1. MgSb2 (Pna21): PBEsol mean electron effective mass 0.46 m_e
2. AlGa<sub>3</sub>N<sub>3</sub>P (P3m1, no. 156): PBEsol elastic Debye temperature 531.3 K
3. lithium lutetium sulfide (LiLuS<sub>2</sub>) (I4<sub>1</sub>/amd, no. 141): PET-OMat-S (machine-learned potential) elastic constant C44 35.81 GPa, Poisson's ratio (Hill average) 0.201, longitudinal speed of sound in a polycrystal 4.474 km/s, transverse speed of sound in a polycrystal 2.737 km/s, elastic Debye temperature 334.1 K
4. IrPS (P2<sub>1</sub>3, no. 198), uniaxially strained by +3.6% along [001]: HSE06 density 9.217 g/cm³, mean distance to the nearest neighbour 2.231 Å, shortest distance from P to its first shell of neighbours 2.177 Å, longest distance from P to its first shell of neighbours 2.385 Å, mean transverse strain -0.468 %; vs experiment: unstrained IrPS (pyrite type): density 9.4 g/cm³ (298 K, X-ray density)